Calculations on Sb for Si in plane 2 (site 4, with 2 Ni and 3 Si as neighbours) at a contact of amorphous Ni0.50Si0.50 on Si, sample 1 with a tunnelling model on r2SCAN (VASP, relaxed) yield a log₁₀(ρc in Ω·cm²) of -9.26.
Calculations on O2 on the Al(111) surface with 3/4 monolayer of preadsorbed oxygen with the mean of r2SCAN and BEEF-vdW yield an activation barrier for dissociation of O2 of 0.00 eV, a ΔE for dissociative adsorption of O2 of -10.4 eV and a work function before O2 adsorption of 4.62 eV.
Calculations on the Ru (10-13) GB with C interstitials at sites 1 and 3 with r2SCAN yield an average segregation energy per defect of -0.831 eV, a GB energy of -0.401 J/m^2, an excess volume Vex of 0.538 angstrom and a RA product of 0.6631 fΩ m².
Calculations on the Cu Σ17(410) GB (form II) with r2SCAN (CP2K, on a learned potential's structure) yield a RA product of 0.1702 fΩ m².
With r2SCAN (VASP, four layers), we obtain for oxygen on a monolayer of Re on Ir on Pd(111) at -4.9% strain an O chemisorption energy at 1/4 ML of -3.15 eV, a differential Ead of O (θ from 1/4 to 1/2 ML) of -3.07 eV, an oxygen adsorption energy for the coverage step from 1/2 to 1 ML of -2.80 eV, a work function shift at 1/4 ML coverage of 0.04 eV and a ν⊥(O) at 1/4 ML of 591 cm⁻¹.
Calculations on Sb_Si at the a-Ti0.50Si0.50/Si contact (sample 17, plane 2, site 4, neighbours: 3 Ti, 3 Si) with r2SCAN (VASP, relaxed) yield a dopant segregation energy referenced to the bulk of -1.02 eV, a ΦBn shift of -0.218 eV and a volume expansion caused by the dopant of 11.8 Å3.
Calculations on oxygen on Pd(111) at -4.8% strain with HSE06 (our DFT code) yield an O chemisorption energy at 1/4 ML of -0.509 eV and a work function shift at 1/4 ML coverage of 0.57 eV.
With kinetic Monte Carlo on r2SCAN (our DFT code), we obtain for oxygen on Re(0001), after 4 L of O2 at 400 K an oxygen coverage θO of 0.10 ML.
With PET-MAD (a learned potential), we obtain for O on Ru(0001) under +2% strain an O chemisorption energy at 1/4 ML of -3.82 eV, a differential Ead of O (θ from 1/4 to 1/2 ML) of -3.46 eV, an oxygen adsorption energy for the coverage step from 1/2 to 1 ML of -2.55 eV and a ν⊥(O) at 1/4 ML of 500 cm⁻¹.
Calculations on B hopping along Si⁰-Si²⁺-O at a Si(111)/SiO2 interface, model A (entry 60: Si-Si 2.39 Å, Si-O-Si 147°) at -3.1% strain with PET-MAD (a learned potential) yield an E_final − E_initial for the jump of 0.762 eV and a hopping barrier of 1.15 eV.
Calculations on a Σ3(111) grain boundary in Mo with S in hole 1 and C in hole 3 with LDA (SIESTA, on a learned potential's structure, single-ζ) yield a RA product of 1.250 fΩ m².
With PET-MAD (a learned potential), we obtain for B migration along the Si²⁺–Si²⁺–CH2 path (CH2 replacing O) at the Si(110)/SiO2 interface under -1.2% strain (model A, entry 42, Si–Si distance 2.34 Å, Si–O–Si angle 145°) an E_final − E_initial for the jump of 0.0201 eV and a hopping barrier of 0.33 eV.
With PET-MAD (a learned potential), we obtain for the O–Si⁴⁺–O migration pathway of Pb around site 35 at the SiO2/Si(110) interface (model A, Si–O–Si = 150° and 153°, strain ε = -0.1%) an E_form vs. the atom in crystalline Si of 1.97 eV and an E_final − E_initial for the jump of 0.541 eV.
With r2SCAN (VASP, relaxed), we obtain for Sb for Ge in plane 4 (site 6, with 2 Ge and 2 Si as neighbours) at a contact of amorphous Ti0.50(Si,Ge)0.50 on Si0.5Ge0.5, wide sample 6 a dopant segregation energy referenced to the bulk of -0.687 eV, a ΦBn shift of -0.441 eV and a volume expansion caused by the dopant of 7.79 Å3.
With PET-MAD (a learned potential, unrelaxed), we obtain for sample 12 of the B-doped amorphous Ti0.50(Si,Ge)0.50 contact on Si0.5Ge0.5 (dopant replacing Si at film site 9, next to 5 Ti and 1 Si) a dopant segregation energy referenced to the bulk of 0.156 eV.
Calculations on Se_Si at the a-Ti0.50Si0.50/Si contact (plane 2, site 1, 4 Si neighbours, sample 19) with HSE06 + spin-orbit coupling yield a dopant segregation energy referenced to the bulk of -2.15 eV and a ΦBn shift of -0.299 eV.
Calculations on oxygen chemisorbed on a one-atom-thick cobalt overlayer on the (111) face of platinum at +3 percent strain with PET-MAD (a learned potential) yield an O chemisorption energy at 1/4 ML of -4.98 eV, a differential Ead of O (θ from 1/4 to 1/2 ML) of -4.44 eV, an oxygen adsorption energy for the coverage step from 1/2 to 1 ML of -3.75 eV and a ν⊥(O) at 1/4 ML of 467 cm⁻¹.
With LDA (SIESTA, unrelaxed, minimal basis), we obtain for the P-doped Ir Σ11(113) grain boundary (substitution at the loose site) a RA product of 0.364 fΩ m².
Calculations on a Σ5(210) grain boundary in Rh with S in hole 1 with PET-MAD (a learned potential) yield an average segregation energy per defect of -2.04 eV, a GB energy of -0.65 J/m^2 and an excess volume Vex of 0.829 angstrom.
Calculations on the indium interstitial at site 1 (2 Ti and 8 Si neighbours) in an amorphous Ti0.50Si0.50 contact layer on silicon (sample 10) with PET-MAD (a learned potential, unrelaxed) yield a dopant segregation energy referenced to the bulk of 2.03 eV.
Calculations on a Σ17(410) boundary in copper whose small-volume substitutional site is occupied by sulfur with LDA (SIESTA, unrelaxed, minimal basis) yield a RA product of 0.6589 fΩ m².
Calculations on the Si⁰–Si³⁺–O pathway for silicon migration in model A of the Si(001)–SiO2 interface (case 1: r_Si–Si = 2.39 Å, θ_Si–O–Si = 118°) strained by +3.5% with PET-MAD (a learned potential) yield an E_final − E_initial for the jump of 1.58 eV and a hopping barrier of 1.58 eV.
Calculations on a Σ = 19 (331) boundary in rhodium with hydrogen occupying interstice 2 and chlorine substituting for the large-volume boundary atom with PET-MAD (a learned potential) yield an average segregation energy per defect of -1.14 eV and an excess volume Vex of 1.33 angstrom.
With r2SCAN (CP2K, on a learned potential's structure), we obtain for migration of lithium via Si⁰–Si³⁺–O in model H of the thick SiO2/Si(001) interface (entry 22: d(Si–Si) = 2.42 Å, ∠Si–O–Si = 142°) an E_final − E_initial for the jump of 0.203 eV and a hopping barrier of 0.261 eV.
With PET-MAD (a learned potential), we obtain for the cobalt (0001) surface with adsorbed O from an O2 exposure of 10 × 10⁻⁶ Torr·s at 300 K an adsorption energy of the last O atoms added of -2.58 eV and an average O adsorption energy of -3.50 eV.
With PET-MAD (a learned potential), we obtain for the Ru (10-15) grain boundary with O at interstitial site 1 an average segregation energy per defect of -1.84 eV, a GB energy of 0.781 J/m^2 and an excess volume Vex of 0.427 angstrom.
Calculations on oxygen on a monolayer of Ru on Ir(111) at +2% strain with PET-MAD (a learned potential) yield an O chemisorption energy at 1/4 ML of -3.92 eV, a differential Ead of O (θ from 1/4 to 1/2 ML) of -3.50 eV, an oxygen adsorption energy for the coverage step from 1/2 to 1 ML of -2.57 eV and a ν⊥(O) at 1/4 ML of 503 cm⁻¹.
With PET-MAD (a learned potential, unrelaxed), we obtain for the B impurity occupying Si site 4 in the amorphous Ti0.50Si0.50 contact film on Si (sample 1, neighbouring atoms: 7 Ti and 2 Si) a dopant segregation energy referenced to the bulk of -0.43 eV.
With r2SCAN (VASP, relaxed), we obtain for the In impurity occupying Si site 1 in layer 4 of an amorphous Ti0.50(Si,Ge)0.50 contact to Si0.5Ge0.5 (2 Ge and 2 Si neighbors, wide sample 7) a dopant segregation energy referenced to the bulk of -0.315 eV, a ΦBn shift of 0.267 eV and a volume expansion caused by the dopant of 8.04 Å3.
Calculations on the insertion of AlH into the H3Ge–OH bond with ωB97M-V (Psi4, def2-TZVPD) yield an E_bind of the complex of 57.90 kJ mol⁻¹, an insertion barrier ΔE‡ of -29.22 kJ mol⁻¹ and a ΔE of reaction of -248.87 kJ mol⁻¹.
Calculations on P for Si in the film (site 16, with 3 Ti, 1 Ge and 4 Si as neighbours) at a contact of amorphous Ti0.50(Si,Ge)0.50 on Si0.5Ge0.5, wide sample 10 with PET-MAD (a learned potential, unrelaxed) yield a dopant segregation energy referenced to the bulk of -0.446 eV.
Calculations on substitutional S on Si site 8 of plane 4, with 4 Si nearest neighbors, in wide sample 9 of an amorphous Ti0.50Si0.50 contact to Si with HSE06 + spin-orbit coupling yield a dopant segregation energy referenced to the bulk of -0.78 eV and a ΦBn shift of -0.606 eV.